When CaCo2Mn4O12 (P1) is calculated with r2SCAN+U+rVV10, the volume per atom is 10.8 Å^3/atom.

We ran r²SCAN on Zr2FeSb (P21/m, no. 11) and found that its electric field gradient (EFG) Vzz at iron nuclei is -2.67 ×10²¹ V/m², its quadrupole asymmetry parameter for iron is 0.46, its electric field gradient (EFG) Vzz at antimony nuclei is 2.42 ×10²¹ V/m², its quadrupole asymmetry parameter for antimony is 0.83, its absolute value of eQV_zz/h at the antimony nucleus is 31.8 MHz and its position of the highest-frequency peak in the antimony NQR spectrum is 8.64 MHz.

When Ba3SrSi2O8 (P-3m1, no. 164) is calculated with r²SCAN, the formation energy from the elements is -3.24 eV per atom.

We ran r²SCAN on Zr5Bi3P (P63/mcm, no. 193) and found that its mean atoms-in-molecules (AIM) basin volume for Zr is 17.0 Å^3, its mean atoms-in-molecules (AIM) basin volume for Bi is 31.5 Å^3 and its mean atoms-in-molecules (AIM) basin volume for P is 21.2 Å^3.

When ZrTi2Au6 (C2/m, no. 12) is calculated with r²SCAN, the mean atoms-in-molecules (AIM) basin volume for Zr is 12.8 Å^3, the mean atoms-in-molecules (AIM) basin volume for Ti is 10.6 Å^3 and the mean atoms-in-molecules (AIM) basin volume for Au is 21.0 Å^3.

We ran HSE on Na2TlInO4 (P2/m, no. 10) and found that its calculated direct gap Eg^dir is 2.44 eV, its calculated Eg (with SOC) is 2.39 eV and its calculated direct band gap with SOC is 2.42 eV.

When AgAl3As2Se2 (P-4m2, no. 115) is calculated with HSE, the calculated E_gap is 2.07 eV.

We ran r²SCAN on Ti2VAl (Fm-3m, no. 225) and found that its unscreened intraband plasma energy is 2.83 eV, its energy of the lowest plasmon mode is 16.84 eV, its solar absorptance of an opaque sample is 47 %, its daylight transmittance of a 10 nm film is 20 % and its avg. Im ε_inter for λ from 800 to 2500 nm is 27.

We ran r²SCAN on LaNi4CuGa2 (R-3m, no. 166) and found that its absolute value of eQV_zz/h at the copper nucleus is 2.28 MHz, its position of the highest-frequency peak in the copper NQR spectrum is 1.14 MHz, its electric field gradient (EFG) Vzz at gallium nuclei is 5.50 ×10²¹ V/m², its quadrupole asymmetry parameter for gallium is 0.00, its absolute value of eQV_zz/h at the gallium nucleus is 22.8 MHz and its position of the highest-frequency peak in the gallium NQR spectrum is 11.4 MHz.

When YScTe2 (P-3m1, no. 164) is calculated with r2SCAN+rVV10, the real dielectric function ε1(633 nm) is -0.80 and the ε2 at 633 nm is 5.4.

When La2Cr2Si2N (C2/m, no. 12) is calculated with r²SCAN, the worst-axis resistivity scaling figure of merit ρ0 × λ is 255 ×10⁻¹⁶ Ω m².

We ran r²SCAN on Mg4HfAg5 (P4/mmm) and found that its logarithmic volume derivative of the magnetic moment is 0.09 and its bulk modulus under hydrostatic loading is 77.9 GPa.